formula	space group	functional	result
V6GaGe	Pm-3	DFT (r2SCAN)	mean Bader basin volume V_Bader of V 12.1 Å³; mean Bader basin volume V_Bader of Ga 17.2 Å³; mean Bader basin volume V_Bader of Ge 18.6 Å³
FeLa6Br10	P41, #76	r2SCAN+rVV10	mean Bader basin volume V_Bader of La 24.1 Å³; mean Bader basin volume V_Bader of Fe 25.3 Å³; mean Bader basin volume V_Bader of Br 34.1 Å³
NiLuO3	Imma, #74	r2SCAN+U	mean Bader basin volume V_Bader of Lu 11.8 Å³; mean Bader basin volume V_Bader of Ni 7.2 Å³; mean Bader basin volume V_Bader of O 11.0 Å³
W2FeYO8	P-1, #2	r2SCAN+U	mean Bader basin volume V_Bader of Y 12.1 Å³; mean Bader basin volume V_Bader of Fe 10.3 Å³; mean Bader basin volume V_Bader of W 9.4 Å³; mean Bader basin volume V_Bader of O 12.9 Å³
Zn10Ag2Mg	Fmmm, #69	DFT (r2SCAN)	mean Bader basin volume V_Bader of Mg 7.6 Å³; mean Bader basin volume V_Bader of Ag 18.9 Å³; mean Bader basin volume V_Bader of Zn 16.0 Å³
Nb3CrBa4O12	Im-3m, #229	r2SCAN+U	mean Bader basin volume V_Bader of Ba 21.0 Å³; mean Bader basin volume V_Bader of Cr 8.1 Å³; mean Bader basin volume V_Bader of Nb 9.5 Å³; mean Bader basin volume V_Bader of O 12.4 Å³
Zn3MnLa2Ge4	P-4m2, #115	DFT (r2SCAN)	mean Bader basin volume V_Bader of La 22.9 Å³; mean Bader basin volume V_Bader of Mn 15.2 Å³; mean Bader basin volume V_Bader of Zn 15.5 Å³; mean Bader basin volume V_Bader of Ge 22.8 Å³
Y5Ir2O12	C2/m	DFT (r2SCAN)	mean Bader basin volume V_Bader of Y 12.6 Å³; mean Bader basin volume V_Bader of Ir 11.5 Å³; mean Bader basin volume V_Bader of O 13.8 Å³
BaLa2Se4	Cmcm	r2SCAN+rVV10	mean Bader basin volume V_Bader of Ba 28.1 Å³; mean Bader basin volume V_Bader of La 22.2 Å³; mean Bader basin volume V_Bader of Se 38.6 Å³
EuRbSb	P4/nmm, #129	r2SCAN+rVV10	mean Bader basin volume V_Bader of Rb 35.1 Å³; mean Bader basin volume V_Bader of Eu 25.9 Å³; mean Bader basin volume V_Bader of Sb 66.5 Å³
TaVMn2	Pmma	DFT (r2SCAN)	mean Bader basin volume V_Bader of Ta 14.8 Å³; mean Bader basin volume V_Bader of V 11.0 Å³; mean Bader basin volume V_Bader of Mn 14.1 Å³
C9H12O3S	P21, #4	r2SCAN+rVV10	mean Bader basin volume V_Bader of C 9.2 Å³; mean Bader basin volume V_Bader of H 6.1 Å³; mean Bader basin volume V_Bader of O 15.3 Å³; mean Bader basin volume V_Bader of S 25.3 Å³
AgCo4Sc5	P4/mmm, #123	DFT (r2SCAN)	mean Bader basin volume V_Bader of Sc 11.1 Å³; mean Bader basin volume V_Bader of Co 20.8 Å³; mean Bader basin volume V_Bader of Ag 25.6 Å³
LaCr4Am3O12	Pm	r2SCAN+U	mean Bader basin volume V_Bader of La 16.9 Å³; mean Bader basin volume V_Bader of Cr 7.3 Å³; mean Bader basin volume V_Bader of Am 16.6 Å³; mean Bader basin volume V_Bader of O 11.2 Å³
Pt5Pd2Co	I4/mmm, #139	DFT (r2SCAN)	mean Bader basin volume V_Bader of Co 9.6 Å³; mean Bader basin volume V_Bader of Pd 14.2 Å³; mean Bader basin volume V_Bader of Pt 16.1 Å³
NpPbK2Cl8	P2/m, #10	r2SCAN+U	mean Bader basin volume V_Bader of K 22.0 Å³; mean Bader basin volume V_Bader of Pb 25.8 Å³; mean Bader basin volume V_Bader of Np 18.5 Å³; mean Bader basin volume V_Bader of Cl 37.3 Å³
Zr4SrSe8	R-3m, #166	r2SCAN+rVV10	mean Bader basin volume V_Bader of Sr 19.4 Å³; mean Bader basin volume V_Bader of Zr 13.7 Å³; mean Bader basin volume V_Bader of Se 35.2 Å³
C14H10BrN3O3S	P-1, #2	r2SCAN+rVV10	mean Bader basin volume V_Bader of C 10.0 Å³; mean Bader basin volume V_Bader of H 5.6 Å³; mean Bader basin volume V_Bader of O 17.0 Å³; mean Bader basin volume V_Bader of N 11.1 Å³; mean Bader basin volume V_Bader of S 28.7 Å³; mean Bader basin volume V_Bader of Br 36.6 Å³
Fe2Rh5ZnB2	P4/mbm	DFT (r2SCAN)	mean Bader basin volume V_Bader of Fe 10.9 Å³; mean Bader basin volume V_Bader of Rh 15.3 Å³; mean Bader basin volume V_Bader of Zn 10.5 Å³; mean Bader basin volume V_Bader of B 6.4 Å³
BaAgP	I41md	r2SCAN+rVV10	mean Bader basin volume V_Bader of Ba 26.3 Å³; mean Bader basin volume V_Bader of Ag 23.1 Å³; mean Bader basin volume V_Bader of P 27.6 Å³
Zr3PSe3	P21/m	DFT (r2SCAN)	mean Bader basin volume V_Bader of Zr 14.0 Å³; mean Bader basin volume V_Bader of P 23.3 Å³; mean Bader basin volume V_Bader of Se 30.3 Å³
Cu4ScY	F-43m, #216	DFT (r2SCAN)	mean Bader basin volume V_Bader of Y 15.3 Å³; mean Bader basin volume V_Bader of Sc 12.1 Å³; mean Bader basin volume V_Bader of Cu 16.9 Å³
ZnFe3O13P3	P21/m, #11	r2SCAN+U	mean Bader basin volume V_Bader of Zn 10.4 Å³; mean Bader basin volume V_Bader of Fe 8.2 Å³; mean Bader basin volume V_Bader of P 2.8 Å³; mean Bader basin volume V_Bader of O 14.5 Å³
Zn3IrSc6	P21/m, #11	DFT (r2SCAN)	mean Bader basin volume V_Bader of Sc 12.8 Å³; mean Bader basin volume V_Bader of Ir 33.3 Å³; mean Bader basin volume V_Bader of Zn 27.3 Å³